DFT results

Ge3C (P63mc, hexagonal), V_Ge⁰ center (next to 3 C), supercell size: 32 atoms, chemical potential limit: Ge-rich by AM05 (remark: doubtful: it includes the strain energy of another functional's geometry) → E_form -0.34 eV
LuReNiAl (F-43m, cubic), Ni_Lu⁰ center, 32-atom cell, μi = μi(pure element) by GGA-PBEsol → E_form -0.38 eV
Zn2SSe (P3m1, trigonal), V_S⁰ center (site 1 of 3), 36-atom cell, μi = μi(pure element) by PET-OMat-S (machine-learned potential) → E_form 3.56 eV
rock salt magnesium monosulfide (Fm-3m, cubic), V_S⁰ center, supercell size: 32 atoms, chemical potential limit: Mg-rich by PBE+D3 (remark: doubtful: it includes the strain energy of another functional's geometry) → E_form 1.36 eV
stannite-type CZGeS, V_S⁰ center, 32-atom cell, μi = μi(pure element) by BLYP+D3(BJ) (remark: doubtful: it includes the strain energy of another functional's geometry) → E_form 2.72 eV
Cs3RbF4 (Pm-3m, cubic), V_F⁰ center (next to 4 Cs and 2 Rb), 32-atom cell, μi = μi(pure element) by GGA-PBEsol → E_form 5.92 eV
Ge3Si3N8 (Imm2, orthorhombic), V_Si⁰ center (4-fold site), 28-atom cell, μi = μi(pure element) by r²SCAN (remark: doubtful: it includes the strain energy of another functional's geometry) → E_form 8.99 eV
Zr3Ge3N8 (C2, monoclinic), V_Ge⁰ center (site 2 of 2), 28-atom cell, μi = μi(pure element) by SCAN (remark: doubtful: it includes the strain energy of another functional's geometry) → E_form 5.05 eV
Hf3TiO8 (I-42m, tetragonal), O_i⁰ center, 24-atom cell, μi = μi(pure element) by LDA (remark: doubtful: it includes the strain energy of another functional's geometry) → E_form 0.89 eV
NiSb2O4 (P42/mbc), neutral Cu interstitial, 28-atom cell, from the pure elements by GGA-PBE (remark: not the ground state) → E_form 2.02 eV
Mg3CdF8 (Pmmm), neutral H interstitial, 36-atom cell, from the pure elements by GGA-PBEsol → E_form 2.12 eV
Pb3Se2Te (Immm), neutral Se-on-Pb antisite (site 1 of 2), 30-atom cell, from the pure elements by GGA-PBEsol (remark: doubtful) → E_form 1.75 eV
LaRuSi (P4/nmm), neutral La vacancy, 24-atom cell, from the pure elements by GGA-PBE → E_form 2.88 eV
AgCu7O4 (P2/m), neutral Cu vacancy (site 4 of 4), 24-atom cell, from the pure elements by GGA-PBEsol → E_form 0.80 eV
WNbS3Te (P3m1, trigonal), V_Te⁰ center, 24-atom cell, μi = μi(pure element) by PET-MAD-S 1.6 (machine-learned potential) (remark: doubtful: it includes the strain energy of another functional's geometry) → E_form 0.88 eV
Li2S (Immm), neutral Li vacancy, under +3.6% of biaxial strain in the (110) plane, 24-atom cell, Li-rich by PET-OMat-S+D3(BJ) (machine-learned potential) → E_form 3.28 eV
rhombohedral lanthanum aluminium oxide, La_Al⁰ center, 40-atom cell, μi = μi(pure element) by PBEsol+D3(BJ) (remark: doubtful: it includes the strain energy of another functional's geometry) → E_form 4.92 eV
HfMoCN (P3m1, trigonal), V_Hf⁰ center, 36-atom cell, μi = μi(pure element) by r²SCAN → E_form 2.54 eV
WMo3Se2Te6 (P3m1, trigonal), Te_Se⁰ center (site 1 of 2), 36-atom cell, μi = μi(pure element) by GGA-PBE (remark: doubtful: it includes the strain energy of another functional's geometry) → E_form 0.58 eV
titanium monosilicide (Cmmm, orthorhombic), H_i⁰ center, supercell size: 32 atoms, chemical potential limit: Si-rich by MACE-MPA-0 (machine-learned potential) → E_form 0.37 eV
Ba2LaTaO6 (R-3), neutral Ba vacancy, 30-atom cell, from the pure elements by r²SCAN → E_form 9.24 eV
Re3MoO12 (P4/mmm, tetragonal), V_O⁰ center (site 5 of 5), 32-atom cell, μi = μi(pure element) by r2SCAN+rVV10 (remark: doubtful: it includes the strain energy of another functional's geometry) → E_form 3.45 eV
trisilver arsenide (P63/mmc, hexagonal), Ag_i⁰ center, supercell size: 24 atoms, chemical potential limit: Ag-rich by LDA (remark: doubtful: it includes the strain energy of another functional's geometry) → E_form 0.45 eV
WMoSe3Te (P3m1, trigonal), W_Te⁰ center, 24-atom cell, μi = μi(pure element) by r2SCAN+rVV10 → E_form 4.93 eV